Simulation summary

Within r2SCAN+rVV10, CsZnScS3 in Cmcm is found to have a shear modulus of 26 GPa and an elastic modulus (E) of 63 GPa.
The (110) surface of KFeO2 in I-42d was studied in DFT (r2SCAN), where its IP equals 4.07 eV.
Within r2SCAN+DMFT at 600 K with a fixed double counting, MnFeGa2 in P4/mmm is found to have a resistivity change with the assumed scattering rate scaled by 0.1 of 4 %, a DMFT power factor in the paramagnetic state at 600 K of 0.1 μW/(cm K²) and a κ_el (DMFT, PM phase, T = 600 K) of 8.8 W/mK.
Na2Sn(BO3)2 in R-3 was studied in DFT (r2SCAN), where its volume equals 10.8 Å3/atom.
Within DFT (r2SCAN), Ga2AlAsTe3 in P1 is found to have a formation enthalpy of -0.43 eV atom⁻¹.
CaCu2O2 in P41212 (temperature: 300, mass of: Ca, mass: 137.3) was studied in Boltzmann equation in the hybrid HSE06, with Ca's mass set to 137.3, where its proportion of lattice thermal conductivity due to interband phonon tunnelling at 300 K (Boltzmann transport, HSE06, modified mass for one element) equals 6.47 %, its 4ph share of the total scattering rate of heat-carrying phonons at 300 K (HSE06 phonon BTE, mass substitution on one element) equals 10.3 %, its MFP above which phonons carry half of the heat at 300 K (HSE06 Boltzmann transport, mass of one element altered) equals 18.4 nm, its HSE06 phonon BTE thermal conductivity in the a direction at 300 K with a modified mass for one atomic species equals 3.29 W/mK, its lattice thermal conductivity along the b axis at 300 K from the Boltzmann transport equation in HSE06 with the atomic mass of one element changed equals 3.29 W/mK and its HSE06 phonon thermal conductivity in the c direction at 300 K from the Boltzmann transport equation with the mass of one atomic species changed equals 3.88 W/mK.
AlCl3 (aluminum chloride) in C2/m was studied in r2SCAN+rVV10, where its volume equals 28.0 Å3/atom.
CdRh2O4 in Fd-3m was studied in DFT (r2SCAN), where its mass density equals 7.46 g cm⁻³, its formation energy with respect to competing phases equals -52 meV/atom and its E_coh per atom equals 4.38 eV atom⁻¹.
thortveitite-type cadmium pyroarsenate was studied in PBE0, where its calculated VBM–CBM gap equals 4.46 eV.
Within DFT (r2SCAN), La3FeO6 in Cmc21 is found to have a maximum longitudinal piezoelectric strain coefficient of 1.5 pC/N, a highest longitudinal piezoelectric stress constant of 0.12 C/m2, a maximum effective transverse piezoelectric coefficient e31,f of 0.33 C/m2, a hydrostatic charge constant (d_h) of 1.7 pC/N, a lowest eigenvalue of the piezoelectric strain tensor d_3jk (field along polar axis 3) of -0.82 pC/N and a largest shear piezoelectric strain constant of 3.8 pC/N.
PbAs2O6 in P-31m was studied in DFT (r2SCAN), where its shear modulus equals 62 GPa and its elastic modulus (E) equals 160 GPa.
Within DFT (r2SCAN), ilmenite cadmium titanate in R-3 is found to have a magnetic moment of 0.00 μ_B/atom.